Simulation summary

formula  symmetry  system  method  remark  total spin-up minus spin-down population of the C atoms [electrons]  total spin-up minus spin-down population of the N atoms [electrons]  total spin-up minus spin-down population of the Si atoms [electrons]
4H-CSi  P6₃mc  N substituting for C complexed with a Si vacancy, 4H host, C-sublattice h site and Si-sublattice k site, 0 charge state, spin-3/2, near-Cs symmetry  HSE06  a state with opposed spins is lower; not HSE06's ground state  2.79  0.05  0.17